Simulation summary

[DFT (PBEsol)] AuRhGeS4 (Imma), -2.25% biaxial strain in the (100) plane: atomic volume = 17.9 Å^3/atom
[r2SCAN meta-GGA] HfGa12 (Fm-3m): formation energy per atom = 0.34 eV/atom